Calculated properties

Task: estimate the LDA result for ordered ZnS0.5Se0.5 (No. 115).
Answer: mean electron mass 0.12 m_e

Task: estimate the LDA result for YLaAl2O6 (P-3m1).
Answer: mean electron mass 0.41 m_e

Q: What does non-SCC DFTB+LJ (tight binding) give for C5Si (No. 156)?
A: The mean electron mass is 0.57 m_e.

Task: estimate the revTPSS result for BeLu2P2S (No. 187).
Answer: mean electron mass 0.54 m_e